* Σ = 3 (111) boundary in copper with the atom at its spacious site removed and the atom at its crowded site replaced by sulfur (3-fold cell): PET-MAD (a learned potential, grain ang: 16, relaxed ang: 12) GB segregation energy E_seg per defect -0.207 eV, grain boundary formation energy 0.763 J/m2, excess volume 1.39 Å
* O hopping along Si³⁺-O-Si⁴⁺ at a thick Si(001)/SiO2 interface, model F (across 7: Si-O-Si 132°): PET-MAD (a learned potential) energy difference for the hop (final minus initial) 0.000 eV, hopping barrier 0.862 eV